{"compound": "e + BF₂(NH₂) → F + BF(NH₂)+ + 2e (dissociative ionization, gas phase)", "method": "PBE0-D3(BJ)//ωB97X-D3(BJ)", "remark": "not checked against measurements", "thermochemical threshold at 0 K [eV]": 14.39}
{"compound": "reaction TiCl(NH₃)(g) + e⁻ → Ti(NH₃)(g) + Cl⁻(g)", "method": "PBE0-D3(BJ)//ωB97X-D3(BJ)", "remark": "not checked against measurements; a ground state's spin is unsure", "thermochemical threshold at 0 K [eV]": 1.51}
{"compound": "reaction FeI₂(CO)(g) + e⁻ → FeI(CO)⁺(g) + I⁻(g) + e⁻", "method": "CCSD(T)//ωB97X-D3(BJ)", "remark": "not checked against measurements", "thermochemical threshold at 0 K [eV]": 7.35}
{"compound": "gas-phase DEA channel (CF₃CO)₂O + e⁻ → CF₃C(O)OCO + CF₃⁻", "system": "parent molecule: trifluoroacetic anhydride", "method": "r2SCAN-D4//ωB97X-D3(BJ)", "remark": "not checked against measurements", "thermochemical threshold at 0 K [eV]": 1.97}